Calculated properties

1. NbVN2 (Pmm2, no. 25): DFT-PBEsol density of states within about 0.4 eV of the Fermi level 0.178 states/eV per atom